HfMn₄Zn [F4̄3m] was studied in SOGGA, where its density of electronic states g(E) within roughly 0.2 eV on either side of the Fermi level equals 1.146 states/eV per atom.
CoPtCu₅ [Cm] (+2% biaxial strain in the (001) plane) was studied in DFT-LDA, where its density of electronic states g(E) within roughly 0.2 eV on either side of the Fermi level equals 0.749 states/eV per atom, its spin polarisation near the Fermi level equals -55.58 % and its maximum site-projected spin moment equals 1.491 μ_B.
Within DFT-LDA, Ba2IrPtSe6 [Fm-3m] (at 4 GPa) is found to have a density of electronic states g(E) within roughly 0.2 eV on either side of the Fermi level of 1.048 states/eV per atom.
Co₃Cu [P6₃/mmc] was studied in AM05, where its density of electronic states g(E) within roughly 0.2 eV on either side of the Fermi level equals 0.969 states/eV per atom, its spin polarisation near the Fermi level equals -67.61 % and its maximum site-projected spin moment equals 1.731 μ_B.
Within SCAN+rVV10, WMoSi₃C₅ [R3m] is found to have a density of electronic states g(E) within roughly 0.2 eV on either side of the Fermi level of 0.313 states/eV per atom.
Zr₂PtNi₃In₂ [P4̄m2] was studied in LAK, where its density of electronic states g(E) within roughly 0.2 eV on either side of the Fermi level equals 0.694 states/eV per atom.
Sc2Ru6C [Fm-3m] was studied in r2SCAN meta-GGA, where its density of electronic states g(E) within roughly 0.2 eV on either side of the Fermi level equals 1.287 states/eV per atom.
Within mBEEF, Hf₂Cu₂GaSiAs₂ [P4̄m2] is found to have a density of electronic states g(E) within roughly 0.2 eV on either side of the Fermi level of 0.217 states/eV per atom.
Within MS2, TiB₃ [R3̄m] is found to have a density of electronic states g(E) within roughly 0.2 eV on either side of the Fermi level of 0.277 states/eV per atom.
Within HSE06 hybrid DFT, Ta₄SnC₂As [P6̄m2] (+1.6% biaxial strain in the (0001) plane) is found to have a density of electronic states g(E) within roughly 0.2 eV on either side of the Fermi level of 0.258 states/eV per atom, an energy relative to the unstrained structure of 6.783 meV/atom and an average in-plane stress (tensile positive) of 4.848 GPa.
Within HSE06 hybrid DFT, HgPb2SnTe4 [P2/m] is found to have a density of electronic states g(E) within roughly 0.2 eV on either side of the Fermi level of 0.148 states/eV per atom.
Pd₂CuSn [P4/mmm] was studied in DFT-LDA, where its density of electronic states g(E) within roughly 0.2 eV on either side of the Fermi level equals 0.356 states/eV per atom, its mean Fermi speed equals 7.332 10⁵ m/s, its Hill-averaged shear modulus G_H equals 57.64 GPa, its VRH Young's modulus equals 156.5 GPa, its C11 equals 234.1 GPa and its C12 equals 153.3 GPa.
Ta₃Ni₄ [I4/mmm] (-0.8% biaxial strain in the (110) plane) was studied in DFT (PBEsol), where its density of electronic states g(E) within roughly 0.2 eV on either side of the Fermi level equals 0.512 states/eV per atom, its energy relative to the unstrained structure equals 2.423 meV/atom and its average in-plane stress (tensile positive) equals -3.678 GPa.
Within DFT (PBEsol), CrRh₅ [P4/mmm] (+2.4% uniaxial strain along [100]) is found to have a density of electronic states g(E) within roughly 0.2 eV on either side of the Fermi level of 1.162 states/eV per atom, an energy relative to the unstrained structure of 9.895 meV/atom and a σ (uniaxial, tension positive) of 9.887 GPa.
Within WC, L10 AuCu [P4/mmm] (+1.6% uniaxial strain along [110], other dimensions held) is found to have a density of electronic states g(E) within roughly 0.2 eV on either side of the Fermi level of 0.308 states/eV per atom, an energy relative to the unstrained structure of 1.637 meV/atom and a σ (uniaxial, tension positive) of 3.263 GPa.
Within r2SCAN meta-GGA, In₄GeS₃ [I4/mmm] (at 0.5 GPa) is found to have a density of electronic states g(E) within roughly 0.2 eV on either side of the Fermi level of 0.253 states/eV per atom.
Within r2SCAN+D3(BJ), BaCa₂Cu₂Ga₂ [R3̄m] is found to have a density of electronic states g(E) within roughly 0.2 eV on either side of the Fermi level of 0.697 states/eV per atom.
Within SCAN+rVV10, NiLi₆ [R3̄m] is found to have a density of electronic states g(E) within roughly 0.2 eV on either side of the Fermi level of 0.423 states/eV per atom.
Sc₄TiAsTe₂ [P2/m] was studied in PBEsol+SOC (remark: not the ground state), where its density of electronic states g(E) within roughly 0.2 eV on either side of the Fermi level equals 0.713 states/eV per atom, its maximum site-projected spin moment equals 1.504 μ_B and its largest single-atom μ_orb (magnitude) equals 0.023 μ_B.
Within rev-vdW-DF2, TaSe₂ [R3̄m] is found to have a density of electronic states g(E) within roughly 0.2 eV on either side of the Fermi level of 0.548 states/eV per atom and a mean Fermi speed of 4.978 10⁵ m/s.
PdRu [P3̄m1] was studied in r2SCAN+SOC, where its density of electronic states g(E) within roughly 0.2 eV on either side of the Fermi level equals 1.271 states/eV per atom.
CuAgPtNiAl₄ [Pmmm] was studied in DFT (PBEsol), where its density of electronic states g(E) within roughly 0.2 eV on either side of the Fermi level equals 0.222 states/eV per atom, its Hill-averaged shear modulus G_H equals 55.76 GPa, its VRH Young's modulus equals 149.5 GPa, its Hill-averaged Poisson ratio equals 0.340, its v_L (polycrystal) equals 5.317 km s⁻¹ and its aggregate shear-wave velocity V_S equals 2.617 km s⁻¹.
RuPt₄NiGe₄ [Amm2] was studied in HSE06 hybrid DFT, where its density of electronic states g(E) within roughly 0.2 eV on either side of the Fermi level equals 0.336 states/eV per atom.
Within mBEEF, Ga₅N₂PAs₂ [R3m] (-2.4% biaxial strain in the (0001) plane) is found to have a density of electronic states g(E) within roughly 0.2 eV on either side of the Fermi level of 0.056 states/eV per atom.
Within DFT-LDA, MnCo₂InN [P4/mmm] is found to have a density of electronic states g(E) within roughly 0.2 eV on either side of the Fermi level of 1.054 states/eV per atom, a spin polarisation near the Fermi level of -50.35 % and a maximum site-projected spin moment of 0.591 μ_B.
Ru₃Zn₂Sn [P3̄m1] was studied in DFT (PBEsol), where its density of electronic states g(E) within roughly 0.2 eV on either side of the Fermi level equals 1.268 states/eV per atom.
Within optB88-vdW, Ba₂InP₂ [Cmc2₁] (remark: doubtful) is found to have a density of electronic states g(E) within roughly 0.2 eV on either side of the Fermi level of 0.296 states/eV per atom.
Ba₂Pd₆GeAs [R3̄m] was studied in optB86b-vdW, where its density of electronic states g(E) within roughly 0.2 eV on either side of the Fermi level equals 0.422 states/eV per atom.
Within rVV10, PdNb₂Se₆ [C2/m] is found to have a density of electronic states g(E) within roughly 0.2 eV on either side of the Fermi level of 0.196 states/eV per atom.
Within HSE06 hybrid DFT, FeB-type TiSi [Pnma] is found to have a density of electronic states g(E) within roughly 0.2 eV on either side of the Fermi level of 0.206 states/eV per atom.
Within DFT (PBEsol), Ir₄Ni₃Ag [P4̄m2] is found to have a density of electronic states g(E) within roughly 0.2 eV on either side of the Fermi level of 1.141 states/eV per atom.
SnGeSi₂N₄ [I4̄] was studied in optB86b-vdW, where its density of electronic states g(E) within roughly 0.2 eV on either side of the Fermi level equals 0.140 states/eV per atom.